Calculated properties

Ba-Pd-Zn compound BaPd₂Zn₂ (No. 69)
functional: DFT-r2SCAN
remark: doubtful: the cells may differ in a second way, such as a distortion that only some of them made, so their differences needn't come from the stated change
Voigt–Reuss–Hill shear modulus: 20.15 GPa
modulus of elasticity (Hill average): 54.53 GPa

barium palladium tin antimonide (BaPd₂SnSb) (No. 129)
functional: optB88-vdW
average DOS within approximately ±0.4 eV of the Fermi level: 0.531 states/eV per atom

HfZr2TiN4 (P-6m2), (11-20) surface, 4.6 Å film
functional: DFT-PBEsol
average DOS within approximately ±0.2 eV of the Fermi level: 0.663 states/eV per atom

Ru5Ir (P-62m)
functional: DFT-PBEsol
c33: 722.3 GPa
c44: 199.3 GPa
Poisson's ratio (Voigt–Reuss–Hill average): 0.246
vL (polycrystal): 6.711 km s⁻¹
polycrystalline shear wave velocity: 3.897 km s⁻¹
Debye temperature ΘD from the average sound velocity: 541.6 K

MgIn₂Po₄ (101) (No. 121), 11.4 Å thick film
functional: HISS
conduction band minimum below the vacuum level: 4.2 eV

zirconium iridium phosphide (Zr₂IrP) (No. 11)
functional: BEEF-vdW
remark: doubtful: it includes the strain energy of another functional's geometry
ΔHf: -1.1 eV atom⁻¹

strontium calcium mercury arsenide (SrCaHgAs₂) (No. 36)
functional: MACE-MPA-0 (machine-learned potential)
remark: without LO-TO splitting
maximum zone-center phonon frequency (no LO-TO splitting): 216 cm-1

scandium indium chromium oxide (Sc₃InCr₂O₁₂) (No. 38)
functional: DD-r²SCANH
energy at which optical absorption first reaches 10 per micrometre: 4.136 eV
reflectivity at 589 nm: 15.39 %
index of refraction at 589 nm: 2.291
extinction coefficient k at 589 nm: 0.000
index of refraction at 193 nm: 1.920
extinction coefficient k at 193 nm: 0.981

niobium cobalt arsenide (Nb₄CoAs) (No. 124), (101) surface plane, 3.9 Å thick film
functional: PBEsol+DMFT
highest long-lived on-site d-electron moment in the paramagnetic (PM) phase: 0.226 μB
maximum instantaneous local moment of a d shell: 1.766 μB
ratio of the quasiparticle effective mass to the band mass: 1.205

AgBGeO4 (I-4), (100) surface, 9.7 Å film
functional: DFT-HSE06
computed Eg (direct): 3.738 eV

W-Re-Mo-Sn compound W₂ReMoSn₂ (No. 63)
functional: DFT-r2SCAN
ΔHf: 0.1 eV atom⁻¹

zirconium titanium niobium nitride (ZrTi₂Nb₂N₅) (No. 107), (110) surface plane, 4.4 Å thick film
functional: HSEsol
remark: doubtful: it includes the strain energy of another functional's geometry
specific surface energy: 1.6 J m⁻²

gallium telluride (Ga₂Te₅) (No. 12)
functional: r²SCAN+rVV10
remark: doubtful: it includes the strain energy of another functional's geometry
ΔHf: -0.3 eV atom⁻¹

Ca-Au-In compound CaAu₂In (No. 194), Sn_{In}, substitution level 1/8
functional: DFT-PBEsol
remark: doubtful
substitution energy E_sub: 0.0 eV

Y3C, (11-20) film, about 7 Å thick, with Sc for the outermost Y
functional: DFT-r2SCAN
average DOS within approximately ±0.2 eV of the Fermi level: 0.876 states/eV per atom

cadmium tin telluride (CdSn₄Te₅) (No. 87)
functional: PET-OMAD-S (machine-learned potential)
c44: 10.34 GPa
Poisson's ratio (Voigt–Reuss–Hill average): 0.295
vL (polycrystal): 3.206 km s⁻¹
polycrystalline shear wave velocity: 1.730 km s⁻¹
Debye temperature ΘD from the average sound velocity: 184.8 K